Calculated properties

Q: What does HSE give for the La4Pd2Ag5(100) surface (space group P2/m, no. 10) (22.1 Å film)?
A: The D(E) averaged from about 0.2 eV below to about 0.2 eV above EF is 0.586 states/eV per atom.

Task: estimate the PET-MAD-S 1.6 (machine-learned potential) result for the Ba2ZnIn(110) surface (space group Fm-3m, no. 225) (8.7 Å film).
Answer: γ_surf 0.48 J/m^2

Q: What does LDA give for Cu2SiSe3 (space group Imm2, no. 44) (remark: doubtful: it includes the strain energy of another functional's geometry)?
A: The ΔEf is -0.27 eV atom⁻¹.

Q: What does HISS give for the neutral Ca vacancy in Ca2Pd9Bi (space group P4/mmm, no. 123) (24-atom cell)?
A: The D(E) averaged from about 0.4 eV below to about 0.4 eV above EF is 0.422 states/eV per atom.

Task: estimate the MACE-MPA-0 (machine-learned potential) result for Al4In2N5As (space group P1, no. 1).
Answer: B0 142 GPa

Task: estimate the PBEsol+SOC result for a Mn atom occupying a Ti lattice site (12-fold site) in Ti5Te4 (space group I4/m, no. 87) (10% Mn) (remark: doubtful).
Answer: net μ_spin per cell 1.879 Bohr magnetons

Task: estimate the HSE06+D3 result for an isolated sheet of ScSe2 (space group P-1, no. 2) (1 layer).
Answer: calculated minimum direct energy gap 2.970 eV

Q: What does PET-OMAD-S (machine-learned potential) give for ScPd4As2 (space group P42/mnm)?
A: The ΔEf is -0.63 eV atom⁻¹.